{"formula": "ZnInGeAs3", "sg": "Cm, No. 8", "case": "bismuth replacing zinc (BiZn), sublattice concentration 1/6", "xc": "optPBE-vdW", "remark": "doubtful: it includes the strain energy of another functional's geometry", "energy of substitution [eV]": 1.73}
{"formula": "TiMoAl4", "sg": "I-4m2, No. 119", "case": "tungsten replacing molybdenum (WMo), sublattice concentration 1/4", "xc": "r²SCAN", "energy of substitution [eV]": 0.58}
{"formula": "Hf2TiInC", "sg": "P2/m, No. 10", "case": "gallium replacing indium (GaIn), sublattice concentration 1/6", "xc": "r²SCAN", "energy of substitution [eV]": -0.41}
{"formula": "NbPt2", "sg": "Immm", "case": "Ni substituting for Pt, 1 in 18", "xc": "SevenNet-l3i5 (machine-learned potential)", "energy of substitution [eV]": 0.62}
{"formula": "NbIr3", "sg": "Pm-3m, No. 221", "case": "tungsten replacing niobium (WNb), sublattice concentration 1/8", "xc": "PET-OMat-S (machine-learned potential)", "energy of substitution [eV]": 1.05}
{"formula": "gray tin (tin)", "case": "substitutional titanium impurity (TiSn), sublattice concentration 1/32", "xc": "HSE06", "energy of substitution [eV]": 1.80}
{"formula": "Sr2TlSbO6", "sg": "R-3, No. 148", "case": "lead replacing thallium (PbTl), sublattice concentration 1/4", "xc": "HSE06", "energy of substitution [eV]": -0.07}
{"formula": "Ti5In6", "sg": "C2/m", "case": "Ta substituting for Ti (site 2 of 3), 1 in 15", "xc": "r²SCAN", "energy of substitution [eV]": 1.19}
{"formula": "MoSn2", "sg": "I4/mcm, No. 140", "case": "cadmium replacing tin (CdSn), sublattice concentration 1/16", "xc": "LDA", "energy of substitution [eV]": 0.91}
{"formula": "europium(II) iodide (EuI2)", "sg": "Pbca, No. 61", "case": "bromine replacing iodine (BrI) (3-fold site), sublattice concentration 1/16", "xc": "r²SCAN", "remark": "doubtful: it includes the strain energy of another functional's geometry", "energy of substitution [eV]": -0.55}
{"formula": "CaC6", "sg": "P63/mmc", "case": "La substituting for Ca, 1 in 8", "xc": "PBEsol", "remark": "doubtful", "energy of substitution [eV]": -0.42}
{"formula": "Sc8P3S4O", "sg": "R-3m, No. 166", "case": "boron replacing sulfur (BS) (site 1 of 2), sublattice concentration 1/8", "xc": "PET-OMat-S (machine-learned potential)", "energy of substitution [eV]": 2.44}
{"formula": "Sn3PtS4Se4", "sg": "Pm, No. 6", "case": "aluminum replacing tin (AlSn) (next to 3 S and 3 Se), sublattice concentration 1/6", "xc": "r²SCAN", "remark": "doubtful: it includes the strain energy of another functional's geometry", "energy of substitution [eV]": -0.38}
{"formula": "Ru2NiAgAl6", "sg": "C2", "case": "Si substituting for Al (site 4 of 6), 1 in 18", "xc": "PBEsol", "energy of substitution [eV]": 0.83}
{"formula": "Nb2V2C3", "sg": "R3m, No. 160", "case": "boron replacing carbon (B_C) (site 1 of 3), sublattice concentration 1/12", "xc": "HSE06", "energy of substitution [eV]": 0.38}
{"formula": "Ca4BiTe2Br", "sg": "I4/mmm", "case": "I substituting for Te, 1 in 10", "xc": "LDA", "remark": "doubtful", "energy of substitution [eV]": 0.25}
{"formula": "Pt2Se3Te", "sg": "P2/m, No. 10", "case": "arsenic replacing tellurium (AsTe), sublattice concentration 1/4", "xc": "MS-PBEl", "remark": "doubtful: it includes the strain energy of another functional's geometry", "energy of substitution [eV]": 0.15}
{"formula": "Ca2AgIn", "sg": "Fm-3m, No. 225", "case": "platinum replacing silver (PtAg), sublattice concentration 1/8", "xc": "vdW-DF-cx", "remark": "doubtful: it includes the strain energy of another functional's geometry", "energy of substitution [eV]": -0.81}
{"formula": "MoAl5", "sg": "P6322, No. 182", "case": "bismuth replacing molybdenum (BiMo), sublattice concentration 1/8", "xc": "mBEEF", "remark": "doubtful: it includes the strain energy of another functional's geometry", "energy of substitution [eV]": 4.67}
{"formula": "cubic perovskite BaNbO3", "sg": "Pm-3m, No. 221", "case": "nitrogen replacing oxygen (NO), sublattice concentration 1/24", "xc": "LDA", "remark": "doubtful: it includes the strain energy of another functional's geometry", "energy of substitution [eV]": 2.35}
{"formula": "LaCoGa6", "sg": "P4/mmm, No. 123", "case": "germanium replacing gallium (GeGa) (next to 2 Co and 3 Ga), sublattice concentration 1/24", "xc": "r²SCAN", "energy of substitution [eV]": 0.25}
{"formula": "hexagonal cadmium telluride", "case": "manganese replacing cadmium (MnCd), sublattice concentration 1/18", "xc": "N12", "remark": "doubtful: it includes the strain energy of another functional's geometry", "energy of substitution [eV]": 1.24}
{"formula": "InGa5S6", "sg": "P3m1", "case": "Ge substituting for In, 1 in 4", "xc": "rVV10", "energy of substitution [eV]": 1.14}
{"formula": "corundum-type indium oxide", "sg": "R-3c, No. 167", "case": "sodium replacing indium (NaIn), sublattice concentration 1/16", "xc": "r2SCAN+rVV10", "energy of substitution [eV]": 4.80}